First-principles data

At the EAM (force field) level, AgMg (No. 166) (remark: doubtful: it relaxed to a cell whose proportions differ from the given one's by over 8%) shows a frequency of the lowest Γ-point optical mode (negative values denote imaginary frequencies) of 91.78 cm^-1.
According to MACE-MPA-0 (machine-learned potential), ZrRuNiSi2 (No. 119) has a frequency of the lowest Γ-point optical mode (negative values denote imaginary frequencies) of 122.5 cm^-1.
According to DFT-PBEsol, cubic SrSi2 (-4.5% (111) biaxial strain) has a frequency of the lowest Γ-point optical mode (negative values denote imaginary frequencies) of 50.91 cm^-1.
At the DFT-PBEsol level, LiSbO3 (No. 148) shows a frequency of the lowest Γ-point optical mode (negative values denote imaginary frequencies) of 140.8 cm^-1, a mean high-frequency relative permittivity of 3.610, a static refractive index n(0) averaged over directions of 1.900 and an extraordinary minus ordinary refractive index of -0.199.
At the PW91 level, γ-TiAl (P4/mmm) shows a frequency of the lowest Γ-point optical mode (negative values denote imaginary frequencies) of 260.1 cm^-1.
According to PBE+D3(BJ), Ga2TeSe (No. 156) (+0.8% (0001) biaxial strain) has a frequency of the lowest Γ-point optical mode (negative values denote imaginary frequencies) of 21.28 cm^-1.
At the GFN1-xTB (tight binding) level, GaAlP2 (No. 115) shows a frequency of the lowest Γ-point optical mode (negative values denote imaginary frequencies) of 83.41 cm^-1.
At the DFT-PBEsol level, ZrSn3S8 (R-3m) (+1.5% biaxial strain in the (0001) plane) shows a frequency of the lowest Γ-point optical mode (negative values denote imaginary frequencies) of -28.25 cm^-1.
At the PBE+D3 level, SrPbPI (No. 25) shows a frequency of the lowest Γ-point optical mode (negative values denote imaginary frequencies) of -26.57 cm^-1.
At the PET-OMat-S+D3(BJ) (machine-learned potential) level, 1T-HfSe2 (at 2 gigapascals) shows a frequency of the lowest Γ-point optical mode (negative values denote imaginary frequencies) of 95.39 cm^-1.
At the DFT-PBE level, HfZrO4 (No. 65) (sheared by +4.5% between the [100] and [010] axes) shows a frequency of the lowest Γ-point optical mode (negative values denote imaginary frequencies) of 106.5 cm^-1, a mean high-frequency relative permittivity of 4.872 and a static refractive index n(0) averaged over directions of 2.207.
According to DFT-PBE, tetragonal SiS2 has a frequency of the lowest Γ-point optical mode (negative values denote imaginary frequencies) of 111.4 cm^-1.
At the EAM (force field) level, CoCu (No. 12) shows a frequency of the lowest Γ-point optical mode (negative values denote imaginary frequencies) of 92.20 cm^-1.
At the CHGNet 0.3.0 (machine-learned potential) level, Ga2PAs (No. 156) (at 3 gigapascals) shows a frequency of the lowest Γ-point optical mode (negative values denote imaginary frequencies) of 63.10 cm^-1.
At the SevenNet-l3i5 (machine-learned potential) level, 2H-SiC (uniaxially strained by -1% along [11-20]) shows a frequency of the lowest Γ-point optical mode (negative values denote imaginary frequencies) of 235.7 cm^-1.
According to DFT (r2SCAN), TaAl3 (No. 65) has a frequency of the lowest Γ-point optical mode (negative values denote imaginary frequencies) of 46.89 cm^-1.
At the DFT-PBEsol level, ScTaO4 (No. 119) shows a frequency of the lowest Γ-point optical mode (negative values denote imaginary frequencies) of 108.9 cm^-1, a mean high-frequency relative permittivity of 4.804, a static refractive index n(0) averaged over directions of 2.192 and an extraordinary minus ordinary refractive index of -0.087.
At the rigid-ion Morse (force field) level, Sr2SnO4 (No. 139) (fixed Sr2TiO4 cell) shows a frequency of the lowest Γ-point optical mode (negative values denote imaginary frequencies) of 105.3 cm^-1.
At the DFT-PBE level, PbSn4Se5 (No. 139) shows a frequency of the lowest Γ-point optical mode (negative values denote imaginary frequencies) of -41.07 cm^-1.
According to PET-MAD-S 1.6 (machine-learned potential), SnSi5Ge6 (C2) (+2% biaxial strain in the (010) plane, other dimensions held) has a frequency of the lowest Γ-point optical mode (negative values denote imaginary frequencies) of 82.22 cm^-1.
According to GFN1-xTB (tight binding), an atomically thin sheet of ZrSe2 (+6% in-plane uniaxial strain perpendicular to the shortest lattice vector) has a frequency of the lowest Γ-point optical mode (negative values denote imaginary frequencies) of 76.20 cm^-1.
At the PET-MAD-S 1.6+D3(BJ) (machine-learned potential) level, In2SeS (No. 187) (+3% (0001) biaxial strain, out-of-plane dimension fixed) shows a frequency of the lowest Γ-point optical mode (negative values denote imaginary frequencies) of 18.67 cm^-1.
According to DFT-PBEsol, Ce2ZrS6 (P-3m1) has a frequency of the lowest Γ-point optical mode (negative values denote imaginary frequencies) of 46.71 cm^-1.
According to MACE-MPA-0 (machine-learned potential), LiZnSn2 (P-3m1) has a frequency of the lowest Γ-point optical mode (negative values denote imaginary frequencies) of 68.24 cm^-1.